| Formula | System | Functional | Remark | Result |
|---|---|---|---|---|
| reaction Al(CH3)2(Cp)* → Al(CH3)2* + (Cp)* on Al/Cu-terminated θ-CuAl2(101) | - | RPBE//rev-vdW-DF2 | - | energy barrier for the surface reaction from the adsorbed initial state 0.31 eV; energy of the activated complex relative to the reactant in the gas phase 0.27 eV |
| SiH3Cl* dissociation to SiH2Cl* + H* over Si-precovered, Si-terminated Mo3Si(110) (8.9 adatoms/nm²) | 1.35 nm² cell | optB88-vdW//rev-vdW-DF2 | the same calculation in rev-vdW-DF2 missed its lab check on clean surfaces' barriers | energy barrier for the surface reaction from the adsorbed initial state 0.55 eV; E_a,rev (from separately adsorbed products) 1.28 eV; energy of the activated complex relative to the reactant in the gas phase 0.07 eV |
| nitrogen loss from adsorbed HfHNF (HfHNF* → HfHF* + N*) on the Hf/N-terminated HfN(100) slab | - | r2SCAN+rVV10//rev-vdW-DF2 | the same calculation in rev-vdW-DF2 missed its lab check | energy barrier for the surface reaction from the adsorbed initial state 3.18 eV |
| reaction Al(CH3O)Cl* → AlCl* + CH3O* on Al-terminated D0₂₃-ZrAl3(110) | - | r2SCAN+rVV10//rev-vdW-DF2 | the same calculation in rev-vdW-DF2 missed its lab check | energy barrier for the surface reaction from the adsorbed initial state 0.69 eV |
| CH3CH2OH* → CH2CH2OH* + H* on Mo(110), 1.1 C6H5CH3 per nm² precoverage | 1.75 nm² cell | optB88-vdW//rev-vdW-DF2 | the same calculation in rev-vdW-DF2 missed its lab check on clean surfaces' barriers | energy barrier for the surface reaction from the adsorbed initial state 0.80 eV; E_a,rev (from separately adsorbed products) 1.25 eV |
| SiH2Cl2* dissociation to SiH2Cl* + Cl* on the Co/Si termination of CoSi(100), Cp-precovered at 1.9 nm⁻² | 1.56 nm² cell | optB88-vdW//rev-vdW-DF2 | the same calculation in rev-vdW-DF2 missed its lab check on clean surfaces' barriers; the barrier may be too high, as the path starts above the reactants' lowest state | energy barrier for the surface reaction from the adsorbed initial state 0.48 eV; E_a,rev (from separately adsorbed products) 0.52 eV; energy of the activated complex relative to the reactant in the gas phase -1.36 eV |
| ring opening of adsorbed cyclo[CCCHCHCH] to CCHCHCHC* on Ir(100) | - | RPBE//rev-vdW-DF2 | - | energy barrier for the surface reaction from the adsorbed initial state 0.72 eV |
| reaction Rh(MeCp)(chd)* → Rh(chd)* + (MeCp)* on Rh(111) precovered with 10.2 H per nm² | 1.57 nm² cell, chd: 1,3-cyclohexadiene | RPBE//rev-vdW-DF2 | the path may rise further; only an estimate, as no saddle converged; the reactant is unbound in this method, so this means little | energy barrier for the surface reaction from the adsorbed initial state 0.97 eV |
| reaction Ru(CH2CHCH2)2(cod)* → Ru(cyclo[CCH2CH2CHCHCH2CH2CH])(CH2CHCH2)2* + H* on Ru(0001) precovered with 10.1 H per nm² | 1.59 nm² cell, cod: 1,5-cyclooctadiene | optB88-vdW//rev-vdW-DF2 | the same calculation in rev-vdW-DF2 missed its lab check on clean surfaces' barriers; the search may have missed a lower arrangement of the layer | energy barrier for the surface reaction from the adsorbed initial state 1.35 eV; E_TS(covered) − E_TS(clean), both relative to the gas phase 0.63 eV |
| SiH2Cl2* → SiH2Cl* + Cl* on NbSi2(10-12), Si-terminated, 7.8 CH3 nm⁻² precoverage | 1.53 nm² cell | optB88-vdW//rev-vdW-DF2 | the same calculation in rev-vdW-DF2 missed its lab check on clean surfaces' barriers; the surface itself rearranges; it may split as it lands; the layer rearranges into a higher form than its reference, and a lower one may exist; may include a further rebuilding of the surface | energy barrier for the surface reaction from the adsorbed initial state 1.17 eV |
| elementary step CNH* + * → NH* + C* on Pt(111) | - | r2SCAN+rVV10//rev-vdW-DF2 | the same calculation in rev-vdW-DF2 missed its lab check; the saddle has no imaginary mode on a rigid slab; a much lower path may exist | energy barrier for the surface reaction from the adsorbed initial state 1.63 eV |
| reaction Zr(CH3)2(Cp)* → Zr(CH3)2* + (Cp)* on Si-terminated ZrSi2(021) (axes c < a < b) | - | RPBE//rev-vdW-DF2 | only an estimate, as no saddle converged | energy barrier for the surface reaction from the adsorbed initial state 2.06 eV |